orthorhombic Ge1 Hf4 Si3 V4 (Amm2) by PBEsol (remark: doubtful: it relaxed to a cell whose proportions differ from the given one's by over 8%) -> density of states within about 0.4 eV of the Fermi level 0.576 states/eV per atom, energy of mixing from HfVGe and HfVSi in the I4/mmm structure -0.620 meV/atom
Fe4NiInGa (Cm) by SOGGA11 -> density of states within about 0.4 eV of the Fermi level 0.658 states/eV per atom, spin polarisation near the Fermi level 1.05 %, largest spin moment on one atom 2.231 μB
L10 AuCu by r2SCAN -> density of states within about 0.4 eV of the Fermi level 0.284 states/eV per atom, shear modulus (Hill average) 33.61 GPa, Young's modulus (Hill average) 94.14 GPa, elastic constant C11 186.1 GPa, elastic constant C12 140.5 GPa, elastic constant C13 149.6 GPa; vs measured: AuCu (fcc, Fm-3m): Young's modulus = 102.97 GPa (polycrystal)
monoclinic As4 S3 Sc8 (C2/m) by MS-PBEl -> density of states within about 0.4 eV of the Fermi level 0.395 states/eV per atom
TaMo4 (I4/mmm) by LDA -> density of states within about 0.4 eV of the Fermi level 0.511 states/eV per atom
cubic Ba4 Ca1 O12 Sn3 (Im$\bar{3}$m), neutral O vacancy (next to 1 Ca and 1 Sn), 40-atom supercell by r2SCAN -> density of states within about 0.4 eV of the Fermi level 0.616 states/eV per atom
Ca2InBi5 (I4/mmm), neutral In-on-Bi antisite (next to 8 Bi and 4 Ca), 32-atom cell by r2SCAN+SOC -> density of states within about 0.4 eV of the Fermi level 0.471 states/eV per atom
rhombohedral As3 Bi4 (R$\bar{3}$m), neutral interstitial As, 28-atom supercell by GAM -> density of states within about 0.4 eV of the Fermi level 0.510 states/eV per atom
orthorhombic Hf2 Mo1 Zn2 (Cmmm) by HSE06 -> density of states within about 0.4 eV of the Fermi level 0.518 states/eV per atom
hexagonal As1 Lu1 Pt1 (P6$_3$/mmc) by MS1 -> density of states within about 0.4 eV of the Fermi level 0.267 states/eV per atom
trigonal Ga1 In2 Mg7 (P3m1), neutral Mg vacancy (next to 4 In and 6 Mg), 70-atom supercell by r2SCAN -> density of states within about 0.4 eV of the Fermi level 0.346 states/eV per atom
hexagonal Mn1 Ni3 (P6$_3$/mmc), Co substituting for Mn, site fraction 1/6 by HSE03 (remark: doubtful: the cells may be in different spin or electronic states, so their differences needn't come from the stated change) -> density of states within about 0.4 eV of the Fermi level 0.315 states/eV per atom, spin polarisation near the Fermi level -35.73 %, net spin moment of the cell 36.77 μB, largest spin moment on one atom 4.046 μB
rhombohedral Ge1 Sc2 Te4 (R3m), P substituting for Te (site 1 of 4), with 25% phosphorus by rev-vdW-DF2 -> density of states within about 0.4 eV of the Fermi level 0.294 states/eV per atom
monoclinic Mg4 Pd5 Sn6 (Cm) by r2SCAN+SOC -> density of states within about 0.4 eV of the Fermi level 0.379 states/eV per atom
WGe2 (I4/mmm) by r2SCAN+D3(BJ)-ATM -> density of states within about 0.4 eV of the Fermi level 0.220 states/eV per atom
rhombohedral Co2 Fe5 Ni1 (R3m), Mn substituting for Fe (site 2 of 5), site fraction 1/20 by PBEsol -> density of states within about 0.4 eV of the Fermi level 1.067 states/eV per atom, spin polarisation near the Fermi level -40.92 %, net spin moment of the cell 68.01 μB, largest spin moment on one atom 2.895 μB